Computed values

Task: estimate the vdW-DF3-opt2 result for cubic ScCu5 (F-43m).
Answer: formation energy per atom -0.19 eV/atom

Q: What does TASK give for tetragonal KCdPO4 (I-4) (remark: doubtful)?
A: The reciprocal of the direction-averaged inverse hole effective mass is 6.710 mₑ.

Task: estimate the DFT-LDA result for monoclinic TaAlSeCl4 (C2).
Answer: atomic volume 23.4 Å^3/atom

Task: estimate the MACE-MPA-0 (machine-learned potential) result for tetragonal Lu4CNO2 (I4/mmm) (remark: without LO-TO splitting).
Answer: highest phonon wavenumber at q = 0 (without LO–TO splitting) 492 cm⁻¹